DFT results

Within transition-state theory on HSE06-D3(BJ)//r2SCAN+rVV10, the reaction Si-H* + MoOCl4 → Si-Cl* + MoHOCl3 on (101)-oriented α-cristobalite SiO2 with surface Si–H species at an areal density of 4.9 nm⁻² (A = 1.63 nm², P = 10 Pa) (remark: r2SCAN+rVV10 missed its lab check on sticking probabilities) is found to have an Arrhenius parameter Ea for the rate constant from the adsorbed state at 250 °C of 1.11 eV, a log10 of the surface reaction rate constant relative to the adsorbed state, k in s⁻¹, T = 250 °C of 1.5, a common logarithm of the rate coefficient for the reverse process (per second) at 250 °C of -1.8 and a log10 of the reaction probability at 250 °C of -9.7.
Within transition-state theory on HSE06-D3(BJ)//r2SCAN+rVV10, the reaction O-H* + Ru(EtCp)2 → O-Ru(EtCp)* + EtCpH (Ru(EtCp)2 = bis(ethylcyclopentadienyl)ruthenium) at a full inhibitor layer of trimethoxy(propyl)silane (bound by Si(nPr)(OMe)3 + H* → SiC5H13O2* + CH4O; 2.5 per nm²), less one molecule per cell, on amorphous HfO2 with 6.7 OH per nm² (1.19 nm² cell, gas at 10 Pa) (remark: not checked against measurements; a surface atom is drawn up, over an unknown barrier; an unconfirmed saddle; one patch of a glass that a learned potential made; with estimated vibrations) is found to have an Arrhenius parameter Ea for the rate constant from the adsorbed state at 250 °C of 3.54 eV, a log10 of the surface reaction rate constant relative to the adsorbed state, k in s⁻¹, T = 250 °C of -21.6, a common logarithm of the rate coefficient for the reverse process (per second) at 250 °C of 8.2 and a log10 of the reaction probability at 250 °C of -31.0.
Within transition-state theory on HSE06-D3(BJ)//r2SCAN+rVV10, the reaction O-H* + SiMe2(NMe2)2 → O-SiMe2(NMe2)* + HNMe2 (SiMe2(NMe2)2 = bis(dimethylamino)dimethylsilane) on amorphous Al2O3 film surface with an areal OH density of 7.2/nm² (A = 1.11 nm², P = 10 Pa) (remark: r2SCAN+rVV10 missed its lab check on sticking probabilities; a higher saddle may lie on the way; one patch of a glass that a learned potential made; the slab has a lower form) is found to have an Arrhenius parameter Ea for the rate constant from the adsorbed state at 250 °C of 0.87 eV, a log10 of the surface reaction rate constant relative to the adsorbed state, k in s⁻¹, T = 250 °C of 3.3, a common logarithm of the rate coefficient for the reverse process (per second) at 250 °C of 11.5 and a log10 of the reaction probability at 250 °C of -5.7.
The reaction N-H* + Mo(NMe2)4 → N-Mo(NMe2)3* + HNMe2 (Mo(NMe2)4 = tetrakis(dimethylamido)molybdenum) at a full inhibitor layer of acetic acid (bound by AcOH + NH2* → C2H3O2* + NH3; 4.3 per nm²), less one molecule per cell, on amorphous Si3N4 with 4.3 NH2 and 4.3 NH per nm² (1.16 nm² cell, gas at 10 Pa) was studied in transition-state theory on r2SCAN+rVV10 (remark: not checked against measurements; its edge-sharing tetrahedra may be unusually reactive; one patch of a glass that a learned potential made; the slab has a lower form; with estimated vibrations), where its Arrhenius parameter Ea for the rate constant from the adsorbed state at 250 °C equals 1.58 eV, its log10 of the attempt frequency for reaction from the adsorbed state in s⁻¹ at 250 °C equals 9.8, its log10 of the surface reaction rate constant relative to the adsorbed state, k in s⁻¹, T = 250 °C equals -5.5 and its log10 of the reaction probability at 250 °C equals -17.4.
Within transition-state theory on r2SCAN+rVV10, the reaction HfCl4 → HfCl3* + Cl* at a full inhibitor layer of ethanol (bound by EtOH + OH* → C2H5O* + H2O; 5.6 per nm²), less one molecule per cell, on Cu2O(100) with 5.6 bridging OH per nm² (a model of copper's native oxide) (1.43 nm² cell, gas at 10 Pa) (remark: not checked against measurements; a higher saddle may lie on the way; with estimated vibrations) is found to have an Arrhenius parameter Ea for the rate constant from the adsorbed state at 250 °C of 0.20 eV, a log10 of the attempt frequency for reaction from the adsorbed state in s⁻¹ at 250 °C of 12.9, a log10 of the surface reaction rate constant relative to the adsorbed state, k in s⁻¹, T = 250 °C of 11.0 and a log10 of the site-normalised forward rate (s⁻¹) at 250 °C, reverse step neglected of 4.1.
The reaction Ru(EtCp)(dmpd) → C14H19Ru* + H* (by C-H scission; Ru(EtCp)(dmpd) = (2,4-dimethylpentadienyl)(ethylcyclopentadienyl)ruthenium) at a full inhibitor layer of acetic acid (bound by AcOH → C2H3O2* + ½ H2; 7.6 per nm²), less one molecule per cell, on clean Ru(0001) surface (A = 1.57 nm², P = 10 Pa) was studied in transition-state theory on optB88-vdW//r2SCAN+rVV10 (remark: not checked against measurements; with estimated vibrations), where its Arrhenius parameter Ea for the rate constant from the adsorbed state at 250 °C equals 1.58 eV, its log10 of the surface reaction rate constant relative to the adsorbed state, k in s⁻¹, T = 250 °C equals -1.2 and its log10 of the reaction probability at 250 °C equals -14.3.
The reaction Hf(NMe2)4 → C8H23HfN4* + H* (by C-H scission; Hf(NMe2)4 = tetrakis(dimethylamido)hafnium) at a full inhibitor layer of benzotriazole (bound by benzotriazole → C6H4N3* + ½ H2; 4.7 per nm²), less one molecule per cell, on clean Cu(111) surface (A = 1.48 nm², P = 10 Pa) was studied in transition-state theory on r2SCAN+rVV10 (remark: not checked against measurements; the inhibitors move aside, over an unknown barrier; with estimated vibrations), where its Arrhenius parameter Ea for the rate constant from the adsorbed state at 250 °C equals 1.49 eV, its log10 of the attempt frequency for reaction from the adsorbed state in s⁻¹ at 250 °C equals 9.9, its log10 of the surface reaction rate constant relative to the adsorbed state, k in s⁻¹, T = 250 °C equals -4.4, its common logarithm of the rate coefficient for the reverse process (per second) at 250 °C equals 1.1 and its log10 of the reaction probability at 250 °C equals -18.3.
Within transition-state theory on optB88-vdW//r2SCAN+rVV10, the reaction [C6H5N]H* + MoO2Cl2 → [C6H5N]MoO2Cl* + HCl at a full inhibitor layer of aniline (bound by aniline → C6H6N* + ½ H2; 2.6 per nm²) on clean Mo(110) surface (A = 1.54 nm², P = 10 Pa) (remark: not checked against measurements; the adsorbed precursor is ionized, so this holds only at about one per cell; with estimated vibrations) is found to have an Arrhenius parameter Ea for the rate constant from the adsorbed state at 400 °C of 1.61 eV and a log10 of the surface reaction rate constant relative to the adsorbed state, k in s⁻¹, T = 400 °C of -0.6.
The reaction iPrOH → OiPr* + H* (by O-H scission; iPrOH = isopropanol) on clean W(110) surface (A = 1.13 nm², P = 10 Pa) was studied in transition-state theory on r2SCAN+rVV10 (remark: this method missed its lab check on sticking probabilities), where its Arrhenius parameter Ea for the rate constant from the adsorbed state at 250 °C equals 0.12 eV, its log10 of the attempt frequency for reaction from the adsorbed state in s⁻¹ at 250 °C equals 12.4, its log10 of the surface reaction rate constant relative to the adsorbed state, k in s⁻¹, T = 250 °C equals 11.2, its common logarithm of the rate coefficient for the reverse process (per second) at 250 °C equals -5.1 and its log10 of the reaction probability at 250 °C equals 0.0.
Within transition-state theory on r2SCAN+rVV10, the reaction HfCp2Cl2 → Hf(C5H5)Cl2* + C5H5* (HfCp2Cl2 = dichlorobis(cyclopentadienyl)hafnium) on bare TiN(100) (1.16 nm² cell, gas at 10 Pa) (remark: this method missed its lab check on sticking probabilities; the path was followed in a higher electronic state) is found to have an Arrhenius parameter Ea for the rate constant from the adsorbed state at 250 °C of 1.20 eV, a log10 of the attempt frequency for reaction from the adsorbed state in s⁻¹ at 250 °C of 12.6, a log10 of the surface reaction rate constant relative to the adsorbed state, k in s⁻¹, T = 250 °C of 1.1, a common logarithm of the rate coefficient for the reverse process (per second) at 250 °C of -8.0 and a log10 of the reaction probability at 250 °C of -4.3.
The reaction [C4H9O3P]H* + MoCl5 → [C4H9O3P]MoCl4* + HCl at a full inhibitor layer of butylphosphonic acid (bound by BuPO3H2 + OH* → PC4H10O3* + H2O; 1.4 per nm²), less one molecule per cell, on a-WO3 with 4.1 OH/nm² (W native oxide model) (A = 1.46 nm², P = 10 Pa) was studied in transition-state theory on HSE06-D3(BJ)//r2SCAN+rVV10 (remark: not checked against measurements; from a constrained structure, not a true saddle; one patch of a glass that a learned potential made; the true top may be higher; with estimated vibrations), where its Arrhenius parameter Ea for the rate constant from the adsorbed state at 400 °C equals 0.69 eV, its log10 of the surface reaction rate constant relative to the adsorbed state, k in s⁻¹, T = 400 °C equals 8.0 and its log10 of the reaction probability at 400 °C equals -0.3.